Simulation summary

GGA-PBEsol predicts that Mn at the Σ7 (21-30)[0001] symmetric tilt grain boundary in hcp Ru (1.64 solute atoms per nm²) (remark: the same calculation in r2SCAN missed its lab check) has a solute segregation energy from its most stable site in bulk Ru to the most favourable segregation site (negative for exothermic segregation) of -0.16 eV.